Simulation summary

Co7FeNi8 (Fmmm) by MACE-MPA-0 (machine-learned potential) => volume 11.0 Å³/atom